DFT results

AuSc (No. 62) by r²SCAN → theoretical band gap 0.00 eV; vs experimental value: AuSc (CsCl type, Pm-3m): band gap = 0 eV (a metal, no gap)
C$_{10}$H$_{10}$Ag$_3$N$_3$O$_{12}$S$_2$ (No. 7) by HSE → theoretical band gap 3.94 eV
FeV$_2$ (No. 139) by r²SCAN → theoretical band gap 0.00 eV
IrZn$_2$ (No. 62) by r²SCAN → theoretical band gap 0.00 eV; vs experimental value: IrZn2 (phase not stated): band gap = 0 eV (a metal, no gap)